DFT-HSE06 gives the carbon interstitial (C_i) in the vicinity of the SiO2–4H-SiC(11-20) interface (0.8 Å into the amorphous SiO2 from interface 1, bonded to 1 C + 1 O at charge +2, bonded to 1 C + 1 O + 1 Si at charge 0) (remark: one site in one model; shallow levels aren't counted) a q(EF = E_VBM), 4H-SiC of 2 e and a stable charge q for a Fermi energy at the 4H-SiC conduction-band edge of 0.00 e.